Q: What does DFT (r2SCAN) give for intermetallic Zr4Ti3 (P63/m)?
A: The worst-axis resistivity scaling figure of merit ρ_0 × λ is 25.0 ×10⁻¹⁶ Ω m².

Q: What does DFT (r2SCAN) give for Ba3MgO9Te2 (P-3m1)?
A: The barium 5d density of states at the Fermi energy per eV per barium atom is 0.00, the tellurium 5s density of states at the Fermi energy per eV per tellurium atom is 0.020, the tellurium 5p density of states at the Fermi energy per eV per tellurium atom is 0.006 and the oxygen 2p density of states at the Fermi energy per eV per oxygen atom is 0.009.

Task: estimate the r²SCAN+rVV10 result for the 121Sb Mössbauer spectrum of Hg3Sb2At2 (P-1).
Answer: δ(Sb) relative to InSb -2.20 mm/s, eQV_zz(Sb) 7.82 mm/s, antimony electric field gradient (V_zz) -17.8 ×10²¹ V/m² and asymmetry parameter of the electric field gradient at Sb 0.74

Task: estimate the DFT (r2SCAN) result for intermetallic Ba7Mg2Au2 (Cmmm).
Answer: heat of formation -0.27 eV per atom

Task: estimate the DFT (r2SCAN) result for intermetallic Ni2RhZn (Cmmm).
Answer: colour parameter L* 84, a* 2, b* (CIELAB color) 3 and CIELAB chroma C* 4

Q: What does DFT (r2SCAN) give for intermetallic Mg3Pd2AuIn3 (P-62m)?
A: The colour parameter L* is 84, the a* is 2, the b* (CIELAB color) is 2 and the CIELAB chroma C* is 3.

Task: estimate the r²SCAN+rVV10 result for PSe2Sn3 (I4/mmm).
Answer: phosphorus electric field gradient (V_zz) -1.57 ×10²¹ V/m², asymmetry parameter of the electric field gradient at P 0.00, selenium electric field gradient (V_zz) -4.33 ×10²¹ V/m² and asymmetry parameter of the electric field gradient at Se 0.00

Task: estimate the hybrid DFT (HSE06) result for Gd2P3N7 (P-421m).
Answer: calculated lowest direct bandgap 4.96 eV

Q: What does r²SCAN shifted to the HSE06 gap+SOC give for the cesium bismuth tin chloride CsBiSnCl6 (P312)?
A: The refractive index extrapolated to infinite wavelength is 1.88, the ion-clamped dielectric constant is 3.54, the index of refraction at 589 nm is 1.96, the birefringence Δn at long wavelengths is 0.017, the double refraction for 589 nm light is 0.021 and the reciprocal dispersive power is 14.

Task: estimate the r²SCAN+rVV10 result for C10H10Br4MnN2 (C2/c).
Answer: nitrogen electric field gradient (V_zz) 1.61 ×10²¹ V/m², asymmetry parameter of the electric field gradient at N 0.05, magnitude of the N quadrupole coupling constant 0.794 MHz, highest NQR transition frequency for N 0.605 MHz, manganese electric field gradient (V_zz) 1.00 ×10²¹ V/m² and asymmetry parameter of the electric field gradient at Mn 0.35

Q: What does hybrid DFT (HSE06) give for the rubidium copper gallium chloride RbCuGa2Cl8 (P-3)?
A: The calculated lowest direct bandgap is 3.65 eV and the calculated band gap including spin-orbit coupling is 3.61 eV.

Task: estimate the r²SCAN+rVV10 result for the mercury indium iodide Hg3In4I4 (P-1).
Answer: mean Hg Bader volume 33.1 Å^3, mean In Bader volume 26.4 Å^3 and mean I Bader volume 42.4 Å^3

Q: What does DFT (r2SCAN) give for BaGeO5Ru (C2/c)?
A: The volume is 13.7 Å3/atom.

Q: What does DFT (r2SCAN) give for the barium palladium zinc germanide Ba2PdZn4Ge3 (P-4m2)?
A: The per-atom electron population of the occupied Ge(4s) states is 1.7, the band center ε_4s − E_F of occupied Ge states is -8.37 eV, the per-atom electron population of the occupied Ge(4p) states is 4.0 and the band center ε_4p − E_F of occupied Ge states is -2.45 eV.

Task: estimate the DFT (r2SCAN) result for Sr3Au3In8 (Immm).
Answer: mean Sr Bader volume 20.5 Å^3, mean Au Bader volume 28.6 Å^3 and mean In Bader volume 27.4 Å^3

Task: estimate the DFT (r2SCAN) result for intermetallic SrZrNbIr2 (I-4m2).
Answer: mean Sr Bader volume 18.5 Å^3, mean Zr Bader volume 14.9 Å^3, mean Nb Bader volume 17.0 Å^3 and mean Ir Bader volume 30.1 Å^3